First-principles data

formula & case & functional & remark & shift in Zr 3d core-electron binding energy (CEBE) on going from ZrF4 gas (vacuum-level zero) to the solid (Fermi-level zero) [eV] \\
\hline
o-Hf0.5Zr0.5O2 layer with a TiN(111) electrode on each side & Zr atom (bonded to 5 O at 2.17 to 2.34 Å; bonded to the added O; 2.5 Å into the orthorhombic Hf0.5Zr0.5O2 from the electrode's outer plane that the polarization points towards) at interstitial O (1.4 Å outside the electrode's outer plane that the polarization points towards) in a stack & PBEsol ΔSCF on r²SCAN geometries & atoms' shifts narrowly missed their lab check; one small model of the interface; the stack's own moments are left out; a final state screened by an electron from the metal, up to 1 eV under the poorly screened one; the oxide's binding energies are probably too high & -10.77 \\